DFT results

formula	space group	case	theory	result
monoclinic InGa2Al3Sb6	No. 8	-	r2SCAN	unit cell dimension a 14.58 Å; lattice constant b 4.402 Å; cell parameter along the c axis 12.45 Å
AgInTe2	I-42d	Bi substituting for Ag, 1 in 8	r2SCAN	unit cell dimension a 6.607 Å; cell parameter along the c axis 12.98 Å; average distance from the dopant site to its 4 nearest neighbors 3.070 Å; change in cell volume per atom 3.870 %